Computed values

Formula, Space group, Functional, Remark, Result
Hf2C, "P-31m, no. 162", r²SCAN, -, formation enthalpy -0.7 eV per atom
Hf2Pb2CGe3, "Pmm2, no. 25", r²SCAN, -, formation enthalpy 0.4 eV per atom
MgCdZn3Se5, "Imm2, no. 44", PBEsol, -, compression modulus 58 GPa
FeIr7, "Fm-3m, no. 225", r²SCAN, not the ground state, density 20.68 g/cm^3; mean nearest-neighbor separation 2.709 Å; length of lattice vector a 7.664 Å; mean distance between the iron site and the 12 closest atoms 2.709 Å